Calculated properties

According to HSE06 on r²SCAN geometries, an O vacancy (charge +1; the missing O was bonded to 1 In, 1 Ga and 1 Zn; nearest metals In at 1.7 Å, Zn at 1.9 Å, Ga at 2.7 Å, Zn at 2.9 Å and Zn at 3.6 Å) in low-density a-InGaZnO₄ model with ρ = 4.75 g·cm⁻³ (remark: not checked against measurements; a learned potential made the glass; this form is never the stable one in HSE06) has a standard deviation of the whole ESR pattern from In, Ga and H hyperfine splittings of 242.6 mT, a standard deviation of the whole ESR pattern from In, Ga and H hyperfine splittings (without the nucleus that adds most) of 15.2 mT and a participation ratio of the spin (as a share of a cell of about 170 atoms) of 0.041. At the r²SCAN level, an O vacancy holding one H (charge 0; as H on metal; the missing O was bonded to 2 In and 1 Ga; nearest metals Zn at 1.7 Å, Ga at 1.9 Å, In at 2.4 Å, In at 2.5 Å and In at 3.8 Å) in a-InGaZnO (In:Ga:Zn = 1:2:1) (remark: not checked against measurements; a learned potential made the glass; it may ionize in a larger cell; this form is never the stable one in HSE06) shows a standard deviation of the whole ESR pattern from In, Ga and H hyperfine splittings of 220.8 mT, a standard deviation of the whole ESR pattern from In, Ga and H hyperfine splittings (without the nucleus that adds most) of 103.3 mT and a participation ratio of the spin (as a share of a cell of about 170 atoms) of 0.041. At the LAK on r²SCAN geometries level, an O vacancy (charge +1; the missing O was bonded to 2 Ga and 1 Zn; nearest metals Ga at 1.8 Å, Ga at 1.8 Å, Zn at 2.7 Å, Ga at 3.5 Å and Zn at 3.5 Å) in a-InGaZnO (In:Ga:Zn = 2:3:1) (remark: not checked against measurements; a learned potential made the glass; this form is never the stable one in HSE06) shows a standard deviation of the whole ESR pattern from In, Ga and H hyperfine splittings of 41.2 mT, a standard deviation of the whole ESR pattern from In, Ga and H hyperfine splittings (without the nucleus that adds most) of 25.0 mT and a participation ratio of the spin (as a share of a cell of about 170 atoms) of 0.044. According to LAK on r²SCAN geometries, an O vacancy holding one H (charge 0; as H on metal; the missing O was bonded to 1 Ga and 3 Zn; nearest metals Ga at 1.7 Å, Zn at 2.0 Å, Zn at 2.0 Å, Zn at 2.2 Å and Zn at 3.1 Å) in amorphous Ga-Zn oxide (Ga:Zn = 1:5) (remark: not checked against measurements; a learned potential made the glass; this form is never the stable one in HSE06) has a standard deviation of the whole ESR pattern from In, Ga and H hyperfine splittings of 64.1 mT, a standard deviation of the whole ESR pattern from In, Ga and H hyperfine splittings (without the nucleus that adds most) of 1.5 mT and a participation ratio of the spin (as a share of a cell of about 150 atoms) of 0.050. At the HSE06 on r²SCAN geometries level, an O vacancy holding one H (charge 0; as H on metal; the missing O was bonded to 3 In; nearest metals In at 1.9 Å, In at 2.1 Å, Ga at 3.2 Å, In at 3.3 Å and In at 3.5 Å) in indium gallium oxide (amorphous, 1 In per 1 Ga) (remark: not checked against measurements; a learned potential made the glass; it may ionize in a larger cell; this form is never the stable one in HSE06) shows a standard deviation of the whole ESR pattern from In, Ga and H hyperfine splittings of 857.9 mT, a standard deviation of the whole ESR pattern from In, Ga and H hyperfine splittings (without the nucleus that adds most) of 16.2 mT and a participation ratio of the spin (as a share of a cell of about 180 atoms) of 0.019. At the LAK on r²SCAN geometries level, interstitial H (charge 0; as H on metal; nearest metals Zn at 1.7 Å, In at 2.4 Å, Zn at 3.0 Å, In at 3.2 Å and Zn at 3.2 Å) in amorphous In-Ga-Zn oxide (In:Ga:Zn = 4:2:3) (remark: not checked against measurements; a learned potential made the glass; the structure isn't a minimum in HSE06; this form is never the stable one in HSE06) shows a standard deviation of the whole ESR pattern from In, Ga and H hyperfine splittings of 20.1 mT, a standard deviation of the whole ESR pattern from In, Ga and H hyperfine splittings (without the nucleus that adds most) of 13.4 mT and a participation ratio of the spin (as a share of a cell of about 170 atoms) of 0.039. At the r²SCAN level, interstitial H (charge 0; with one electron trapped on metals) in amorphous Ga₂O₃ (a-Ga₂O₃) (remark: not checked against measurements; a learned potential made the glass; such forms are almost never the stable ones; some sites may ionize in a larger cell) shows a standard deviation of the whole ESR pattern from In, Ga and H hyperfine splittings (mean over 4 sites) of 109.6 mT, a standard deviation of the whole ESR pattern from In, Ga and H hyperfine splittings (lowest of 4 sites) of 96.3 mT, a standard deviation of the whole ESR pattern from In, Ga and H hyperfine splittings (highest of 4 sites) of 130.1 mT and a scatter (1σ) of the standard deviation of the whole ESR pattern from In, Ga and H hyperfine splittings (over 4 sites) of 15.4 mT. At the HSE06 on r²SCAN geometries level, interstitial H (charge 0; as H on metal; nearest metals Zn at 1.7 Å, Zn at 1.7 Å, Zn at 3.3 Å, Ga at 3.4 Å and In at 3.5 Å) in a-InGaZnO (In:Ga:Zn = 1:1:4) (remark: not checked against measurements; a learned potential made the glass; the structure isn't a minimum in HSE06; this form is never the stable one in HSE06) shows a standard deviation of the whole ESR pattern from In, Ga and H hyperfine splittings of 13.7 mT, a standard deviation of the whole ESR pattern from In, Ga and H hyperfine splittings (without the nucleus that adds most) of 8.6 mT and a participation ratio of the spin (as a share of a cell of about 160 atoms) of 0.050. According to HSE06 on r²SCAN geometries, an O vacancy (charge +1; the missing O was bonded to 1 In, 1 Ga and 1 Zn; nearest metals In at 2.1 Å, Ga at 2.2 Å, Zn at 2.4 Å, Zn at 3.2 Å and Ga at 3.2 Å) in amorphous In-Ga-Zn oxide (In:Ga:Zn = 1:3:6) (remark: not checked against measurements; a learned potential made the glass; it may ionize in a larger cell; this form is never the stable one in HSE06) has a standard deviation of the whole ESR pattern from In, Ga and H hyperfine splittings of 506.1 mT, a standard deviation of the whole ESR pattern from In, Ga and H hyperfine splittings (without the nucleus that adds most) of 28.6 mT and a participation ratio of the spin (as a share of a cell of about 150 atoms) of 0.033. At the r²SCAN level, an O vacancy (charge +1) in a-InGaZnO (In:Ga:Zn = 3:1:1) (remark: not checked against measurements; a learned potential made the glass; such forms are almost never the stable ones; most sites may ionize in a larger cell; some sites aren't minima in HSE06) shows a standard deviation of the whole ESR pattern from In, Ga and H hyperfine splittings (mean over 19 sites) of 240.3 mT, a standard deviation of the whole ESR pattern from In, Ga and H hyperfine splittings (lowest of 19 sites) of 82.6 mT, a standard deviation of the whole ESR pattern from In, Ga and H hyperfine splittings (highest of 19 sites) of 656.6 mT and a scatter (1σ) of the standard deviation of the whole ESR pattern from In, Ga and H hyperfine splittings (over 19 sites) of 131.1 mT. At the LAK on r²SCAN geometries level, an O vacancy (charge +1; the missing O was bonded to 1 In and 2 Zn; nearest metals Zn at 1.9 Å, Zn at 1.9 Å, In at 2.1 Å, Zn at 3.3 Å and Zn at 3.4 Å) in amorphous In-Zn oxide (In:Zn = 1:2) (remark: not checked against measurements; a learned potential made the glass; this form is never the stable one in HSE06) shows a standard deviation of the whole ESR pattern from In, Ga and H hyperfine splittings of 57.7 mT, a standard deviation of the whole ESR pattern from In, Ga and H hyperfine splittings (without the nucleus that adds most) of 1.9 mT and a participation ratio of the spin (as a share of a cell of about 160 atoms) of 0.089. According to LAK on r²SCAN geometries, an O vacancy (charge +1; the missing O was bonded to 1 In, 1 Ga and 2 Zn; nearest metals In at 1.6 Å, Zn at 2.3 Å, Zn at 2.5 Å, Ga at 2.7 Å and Zn at 3.5 Å) in amorphous In-Ga-Zn oxide (In:Ga:Zn = 1:1:2) (remark: not checked against measurements; a learned potential made the glass; this form is never the stable one in HSE06) has a standard deviation of the whole ESR pattern from In, Ga and H hyperfine splittings of 555.1 mT, a standard deviation of the whole ESR pattern from In, Ga and H hyperfine splittings (without the nucleus that adds most) of 2.6 mT and a participation ratio of the spin (as a share of a cell of about 160 atoms) of 0.034.